First-principles data

Within r²SCAN with HSE06's shift, melt-quenched amorphous Se75Ge16S9 (remark: a learned potential made the glass) is found to have a refractive index at 1550 nm of 2.476.